First-principles data

- orthorhombic Pb4SSe2Te (F222): LDA (remark: doubtful) extinction coefficient at 589 nm 3.875
- orthorhombic titanium tin molybdenum sulfide Ti2SnMoS8 (Pmm2), using the Ti2VMoS8 cell parameters: r2SCAN+rVV10 (remark: doubtful) extinction coefficient at 589 nm 1.383
- PbS (Cmcm): rev-vdW-DF2 (remark: doubtful) extinction coefficient at 589 nm 1.204
- orthorhombic InGa3AsSb3 (Amm2): HSE06 (remark: doubtful) extinction coefficient at 589 nm 1.026
- rhombohedral Y-Zn compound Y2Zn17 (R-3m), under biaxial strain of +2.4% in the (0001) plane: optB86b-vdW (remark: doubtful) extinction coefficient at 589 nm 5.247
- CdHg3MgSe5 (Imm2), at 1.5 GPa: B3LYP (remark: doubtful) extinction coefficient at 589 nm 0.500
- tetragonal Sr2FeAsO6 (I4/m), AFM, alternating (110) planes: GW (G0W0@r2SCAN) extinction coefficient at 589 nm 0.000
- FeTi2Si2 (C2/m), -3% biaxial strain in the (001) plane: PBEsol (remark: doubtful: two programs disagree under PBEsol) extinction coefficient at 589 nm 2.966
- monoclinic Hf2V6SiGe3 (C2): PBEsol (remark: doubtful: two programs disagree under PBEsol) extinction coefficient at 589 nm 3.378
- tetragonal tantalum vanadium germanide TaV2Ge2 (P4/mbm): r²SCAN (remark: doubtful: two programs disagree under PBEsol) extinction coefficient at 589 nm 2.995
- orthorhombic Ru-Ag-Co compound RuAgCo (Pmm2): PBEsol (remark: doubtful: two programs disagree under PBEsol) extinction coefficient at 589 nm 4.986, extinction coefficient at 193 nm 1.909
- trigonal yttrium lutetium nitride YLuN2 (P-3m1), under an applied pressure of 16 GPa: HSE06 (remark: doubtful) extinction coefficient at 589 nm 1.021
- orthorhombic InB3N3P (Amm2): PBEsol extinction coefficient at 589 nm 1.627, refractive index at 193 nm 1.316, extinction coefficient at 193 nm 1.372
- TiSe5 (Cmcm), +2.4% biaxial strain in the (010) plane: r2SCAN+rVV10 (remark: doubtful) extinction coefficient at 589 nm 2.382
- orthorhombic MgHg3Se2Te2 (Cmm2), using the MgCd3Se2Te2 cell parameters: r2SCAN0 (remark: doubtful) extinction coefficient at 589 nm 0.462